DFT results

CaMgZnAl in #216
functional: DFT (PBEsol)
minimum optical phonon frequency ω_min at the Γ point (imaginary modes negative): 116.5 cm-1

Sn5S2Se2Te in #160
functional: DFT (PBEsol)
minimum optical phonon frequency ω_min at the Γ point (imaginary modes negative): 15.96 cm-1

BaPd2 in #191
functional: HSE06 hybrid DFT
minimum optical phonon frequency ω_min at the Γ point (imaginary modes negative): 61.51 cm-1

YScIn2N4 in #12, (001) biaxial strain, ε = -2.4%
functional: r2SCAN meta-GGA
minimum optical phonon frequency ω_min at the Γ point (imaginary modes negative): 118.0 cm-1
mean clamped-ion dielectric constant: 7.921
polarization-averaged long-wavelength refractive index: 2.814

SrCa2SSe2 in #71, (001) biaxial strain, ε = -3.6%
functional: DFT-LDA
minimum optical phonon frequency ω_min at the Γ point (imaginary modes negative): 113.0 cm-1

SrLaAgCu in F-43m
functional: PET-OMat-S (machine-learned potential)
minimum optical phonon frequency ω_min at the Γ point (imaginary modes negative): 60.28 cm-1

YTeBr in P4/nmm
functional: DFT (PBEsol)
minimum optical phonon frequency ω_min at the Γ point (imaginary modes negative): 74.39 cm-1

Sr2BaIn in P4mm
functional: DFT (PBEsol)
minimum optical phonon frequency ω_min at the Γ point (imaginary modes negative): 51.75 cm-1

Cd4STe3 in #12
functional: DFT (PBEsol)
minimum optical phonon frequency ω_min at the Γ point (imaginary modes negative): 25.19 cm-1

ZrW2O8 in #164
functional: PET-OMat-S+D3(BJ) (machine-learned potential)
minimum optical phonon frequency ω_min at the Γ point (imaginary modes negative): 43.16 cm-1

Zn5SSe2Te2 in #160
functional: r2SCAN meta-GGA
minimum optical phonon frequency ω_min at the Γ point (imaginary modes negative): -74.74 cm-1

SrCaSn2N4 in #99
functional: DFT (PBEsol)
minimum optical phonon frequency ω_min at the Γ point (imaginary modes negative): 15.38 cm-1

Pd4AuGaP in #123
functional: DFT (PBEsol)
minimum optical phonon frequency ω_min at the Γ point (imaginary modes negative): 79.16 cm-1

AgTeO in #1, -3% biaxial strain in (001), no Poisson relaxation
functional: r2SCAN meta-GGA
minimum optical phonon frequency ω_min at the Γ point (imaginary modes negative): 39.45 cm-1
mean clamped-ion dielectric constant: 9.197
polarization-averaged long-wavelength refractive index: 3.033

Pt7Ni2 in #162
functional: MEAM (force field)
minimum optical phonon frequency ω_min at the Γ point (imaginary modes negative): 75.00 cm-1

As2O3 in #159, at 5 GPa
functional: r2SCAN meta-GGA
minimum optical phonon frequency ω_min at the Γ point (imaginary modes negative): 72.06 cm-1
mean clamped-ion dielectric constant: 4.761
polarization-averaged long-wavelength refractive index: 2.182
double refraction (n_e − n_o): 0.238
expt.: As2O3 (claudetite) at ambient pressure: refractive index = 1.92 (biaxial crystal); As2O3 (claudetite, P21/c) at ambient pressure: size of the birefringence = 0.14 (greatest minus least index)

Mg2ScAu in #99
functional: DFT (PBEsol)
minimum optical phonon frequency ω_min at the Γ point (imaginary modes negative): 114.3 cm-1
ρ_ph(300 K) in the ab plane: 18.35 μΩ-cm
phonon resistivity ρ_ph parallel to c at T = 300 K: 16.27 μΩ-cm
electron-phonon coupling constant λ: 0.307
electronic mean free path ℓ at 300 K: 8.162 nm

Mg2AsH in #166
functional: r2SCAN meta-GGA
minimum optical phonon frequency ω_min at the Γ point (imaginary modes negative): -419.5 cm-1

Ti2MoS5Se in #8, at the lattice parameters of W2MoS5Se
functional: r²SCAN+D3(BJ)
minimum optical phonon frequency ω_min at the Γ point (imaginary modes negative): 83.43 cm-1

cubic CsHgCl3
functional: DFT (PBEsol)
minimum optical phonon frequency ω_min at the Γ point (imaginary modes negative): 36.37 cm-1

CdAl2SeTe3 in P1
functional: DFT (PBEsol)
minimum optical phonon frequency ω_min at the Γ point (imaginary modes negative): 51.69 cm-1

Pb4SSe2Te in #123, (001) biaxial strain, ε = +1%
functional: DFT-LDA
minimum optical phonon frequency ω_min at the Γ point (imaginary modes negative): -63.73 cm-1

FeCo2Ga in Fm-3m, +0.75% uniaxial strain along [111]
functional: HSE06 hybrid DFT
minimum optical phonon frequency ω_min at the Γ point (imaginary modes negative): 194.2 cm-1

Pb6CdSTe6 in #160, +1.5% biaxial strain in (0001), no Poisson relaxation
functional: MACE-MPA-0 (machine-learned potential)
minimum optical phonon frequency ω_min at the Γ point (imaginary modes negative): -27.56 cm-1

AuGaTe2 in #122, uniaxial strain ε = +3.6% along [110]
functional: r2SCAN meta-GGA
minimum optical phonon frequency ω_min at the Γ point (imaginary modes negative): 13.89 cm-1

In2Al2NSb3 in R3m
functional: MACE-MPA-0 (machine-learned potential)
minimum optical phonon frequency ω_min at the Γ point (imaginary modes negative): -126.2 cm-1

ScPd2Al3 in #191
functional: DFT (PBEsol)
minimum optical phonon frequency ω_min at the Γ point (imaginary modes negative): -42.05 cm-1

Au5Ag in #123
functional: MACE-MPA-0 (machine-learned potential)
minimum optical phonon frequency ω_min at the Γ point (imaginary modes negative): 34.10 cm-1

Sr2SnO4 in #11, at 4 GPa
functional: r2SCAN meta-GGA
minimum optical phonon frequency ω_min at the Γ point (imaginary modes negative): -110.8 cm-1
mean clamped-ion dielectric constant: 3.312
polarization-averaged long-wavelength refractive index: 1.820

NbTa3 in Immm, at 8 GPa
functional: PET-OMAD-S (machine-learned potential)
minimum optical phonon frequency ω_min at the Γ point (imaginary modes negative): 88.64 cm-1

Be3ZnSe4 in P-43m, at 7.5 GPa
functional: vdW-DF3-opt1
minimum optical phonon frequency ω_min at the Γ point (imaginary modes negative): 93.85 cm-1

Sn2Ge7Si3 in P3m1
functional: PET-OMat-S (machine-learned potential)
minimum optical phonon frequency ω_min at the Γ point (imaginary modes negative): 34.82 cm-1